DFT results

formula  system  theory  remark  energetically favoured charge state with E$_F$ at the top of the Al$_{0.25}$Ga$_{0.75}$N valence band [e]  lowest-energy charge state with the Fermi level at the Al$_{0.25}$Ga$_{0.75}$N CBM [e]
O vacancy near the SiO$_2$/polar-Al$_{0.25}$Ga$_{0.75}$N interfaces  depth 5.8 Å in a-SiO$_2$ from interface 2 with the N face (000$\bar{1}$) of Al$_{0.25}$Ga$_{0.75}$N, site with 2 Si neighbours  r2SCAN  one site in one model; shallow levels aren't counted; a nearby site is lower; a lower state of another sort isn't counted  2  0.00